Computed values

TaPt [Cmcm], (010) surface, 10.4 Å film / DFT (r2SCAN) / surface energy σ: 2.26 J/m2
(001)-oriented monoclinic SnAg₂Pd₃ surface [P2/m], t_film = 6.9 Å / DFT (PBEsol) / surface energy σ: 1.10 J/m2
(0001)-oriented hexagonal BeO surface [P6₃/m], t_film = 5.5 Å / PET-OMAD-S (machine-learned potential) / surface energy σ: 1.28 J/m2
(100)-oriented tetragonal SnAu₃Pd₄ surface [I4/mmm], t_film = 10.4 Å / rev-vdW-DF2 (remark: doubtful: it includes the strain energy of another functional's geometry) / surface energy σ: 1.35 J/m2
(110)-oriented tetragonal PtFeTi₂Sb₂ surface [I4̄2d], t_film = 8.5 Å / DFT (r2SCAN) / surface energy σ: 1.69 J/m2
(010)-oriented orthorhombic TiZnN₂ surface [Pna2₁], t_film = 6.5 Å / hybrid DFT (HSE06) / surface energy σ: 1.71 J/m2
(110)-oriented tetragonal Al₅Pd₄Co surface [P4/mmm], t_film = 4.2 Å / hybrid DFT (HSE06) (remark: doubtful: it includes the strain energy of another functional's geometry) / surface energy σ: 1.41 J/m2
Ag3In [Pmmn], (100) surface, 9.4 Å film / DFT (PBEsol) / surface energy σ: 0.88 J/m2
(112̄0)-oriented CrSi2-type TaGe₂ surface, t_film = 6.6 Å / PET-MAD-S 1.6 (machine-learned potential) / surface energy σ: 1.57 J/m2
(010)-oriented monoclinic PdIrLa₂ surface [P2₁/m], t_film = 6.5 Å / PET-MAD-S 1.6 (machine-learned potential) / surface energy σ: 1.13 J/m2
(110)-oriented tetragonal In₄MgCa₃ surface [P4/mmm], t_film = 13.1 Å / MACE-MPA-0 (machine-learned potential) (remark: doubtful: the cell's symmetry or starting geometry may have kept it from a lower structure) / surface energy σ: 0.52 J/m2
Au3In3Sn2 [Pmm2], (110) surface, 7.1 Å film / PET-MAD-S 1.6 (machine-learned potential) / surface energy σ: 0.38 J/m2
(001)-oriented rutile HfO₂ surface, t_film = 4.8 Å / DFT (r2SCAN) / surface energy σ: 2.58 J/m2
(100)-oriented tetragonal AlZnBaSi₂ surface [I4̄m2], t_film = 8.9 Å / MS0 (remark: doubtful: it includes the strain energy of another functional's geometry) / surface energy σ: 0.62 J/m2
(100)-oriented monoclinic Ni₈Pt₂Fe surface [C2/m], t_film = 18.5 Å / MACE-MPA-0 (machine-learned potential) / surface energy σ: 2.30 J/m2
(100)-oriented orthorhombic HgCd₂S₂Se surface [Cmc2₁], t_film = 12.6 Å / DFT (LDA) (remark: doubtful: it includes the strain energy of another functional's geometry) / surface energy σ: 0.45 J/m2